Calculations on rhombohedral Bi₂Te₃(0001) on cubic Si(111) with r2SCAN+rVV10 with HSE06 band edges yield a valence band offset (film relative to the substrate) of 0.11 eV and a conduction band offset (film relative to the substrate) of -0.92 eV.